First-principles data

orthorhombic CuIn2NaSe4 (space group Aem2) / vdW-DF-C09 / energy of formation -0.51 eV per atom
monoclinic Cr2N4TaTi (space group Cm) / PET-OMat-S (machine-learned potential) / energy of formation -0.91 eV per atom
tetragonal CoCuPt2 (space group P4/mmm) / DFT-r2SCAN / energy of formation -0.18 eV per atom
Au2In3Sb2 (space group Fmm2) / DFT-r2SCAN (remark: doubtful: it includes the strain energy of another functional's geometry) / energy of formation 0.05 eV per atom
V2Pd2GeSi (space group Pmc21) / DFT-r2SCAN / energy of formation -0.45 eV per atom
monoclinic Co2Cr2Fe3 (space group Cm) / DFT-r2SCAN (remark: doubtful: it relaxed to a cell whose proportions differ from the given one's by over 8%) / energy of formation 0.17 eV per atom
hexagonal AsAuMg (space group P6_3/mmc) / DFT-PBEsol / energy of formation -0.25 eV per atom
Ti3ZrBi2P2 (space group P3m1) / DFT-r2SCAN / energy of formation -0.92 eV per atom
tetragonal Ga3La2Zn5 (space group P-4m2) / PET-OMat-S (machine-learned potential) / energy of formation -0.46 eV per atom
rhombohedral AsCdCs2K2P (space group R-3m), R-3m atomic arrangement with 100% mixed pairs / DFT-r2SCAN / energy of formation -0.50 eV per atom
tetragonal O6RuSr2Zr (space group P4/mmm) / DFT-PBEsol / energy of formation -2.61 eV per atom
orthorhombic Ag9Li (space group Pmmm) / DFT-HSE06 / energy of formation -0.04 eV per atom
cubic Hf6SiSn (space group Pm-3) / r²SCAN+rVV10 (remark: doubtful: it includes the strain energy of another functional's geometry) / energy of formation -0.23 eV per atom
tetragonal In2NZr6 (space group P4/mmm) / DFT-r2SCAN / energy of formation -0.68 eV per atom
Co9InSn2 (space group P4/mmm) / DFT-PBEsol / energy of formation 0.13 eV per atom
Cr2Ge4SeTe5 (space group C2/m) / SevenNet-0 (machine-learned potential) / energy of formation -0.11 eV per atom